First-principles data

## phosphorus diffusing along the Si²⁺–O–Si⁴⁺ bridge (across site 29, ∠Si–O–Si = 160°) in Si(001)/SiO₂ interface model B with net charge +1
r²SCAN (VASP, relaxed, arrangements: 3, force limit: 0.02) results
energy change in the hop: 0.190 eV

## O-covered Cu(111) under a strain of +9%
HSE06 (our DFT code, free layers: 2, k points: 12, layers: 4) results
O adsorption energy at 1/4 ML: -1.60 eV
O adsorption energy from 1/4 to 1/2 ML: -0.51 eV
change in work function at 1/4 ML: 1.04 eV

## B for Si in plane 4 (site 1, with 4 Si as neighbours) at a contact of amorphous Ti0.50Si0.50 on Si, sample 5
r²SCAN (our DFT code, on VASP's structure, k points: 4) results
segregation energy from the bulk: -0.93 eV
shift of the electron barrier: 0.600 eV

## W Σ13(510) GB (2× supercell) with interstitial S at site 3 and substitutional S at the compressed site
r²SCAN results
segregation energy per defect: -2.21 eV
boundary energy: 1.09 J/m²
excess volume: 0.792 Å
specific resistance: 1.692 fΩ m²

## B hopping along Si⁰-Si²⁺-O at a Si(001)/SiO2 interface, model A (entry 47: Si-Si 2.36 Å, Si-O-Si 147°) with charge +1
HSE results
formation energy relative to the atom in crystalline Si and a host with the same charge: 1.70 eV
energy change in the hop: -0.700 eV
migration barrier: 1.46 eV

## the insertion of SiHCl into H3Ge-OH
MP2 (PySCF, basis: jun-cc-pV(Q+d)Z) results
reaction energy: -297.83 kJ/mol

## O2 on a monolayer of Pd on Ru(0001), with oxygen at 1/4 ML
r²SCAN (VASP, free layers: 2, k points: 12, layers: 4) results
O2 dissociation barrier: 0.94 eV
O2 dissociative adsorption energy: -0.13 eV
work function before O2 arrives: 5.97 eV

## O-covered Pt–Pd–Pt(111) surface under a strain of +4%
r²SCAN (our DFT code, four layers) results
O adsorption energy from 1/2 to 1 ML: -0.04 eV

## P_Si at the a-Ti₀.₃₃Si₀.₆₇/Si contact (plane 1, site 2, 4 Si neighbours, sample 2)
r²SCAN results
volume added by the dopant: -0.423 Å³
energy left once the dopant is taken out: 0.00039 eV
volume change left once the dopant is taken out, in size: 0.078 Å³

## oxygen on Os(0001), after 100 L of O2 at 300 K
kinetic Monte Carlo on BEEF-vdW (VASP) results
oxygen coverage: 0.67 ML

## a (11-24) grain boundary in Ru with O in hole 2
PET-MAD (a learned potential, grain ang: 18, relaxed ang: 13) results
segregation energy per defect: -1.04 eV
excess volume: 0.507 Å

## single Ge jump along O-Si-O (central Si in the +4 oxidation state) at the SiO₂-on-Si(001) interface (model A, site no. 19, Si-O-Si bond angles 144° and 155°)
HSE results
formation energy relative to the atom in crystalline Si: 2.91 eV
energy change in the hop: 1.24 eV
migration barrier: 1.88 eV